Calculated properties

With DFT (r2SCAN), we obtain for Mn₂Si₁₃C₁₁N₄ in Cmc2₁ a volume of 10.4 Å³/atom.